Calculated properties

Q: What does r2SCAN+rVV10 give for the reaction BCl3 → BCl2* + Cl* (dissociative adsorption) on bare W(110) (1.13 nm² cell)?
A: The d(B–Cl) at the TS (bond cleaved) is 2.22 Å and the lower bound on ν‡ (imaginary mode, absolute value) is 273 cm-1.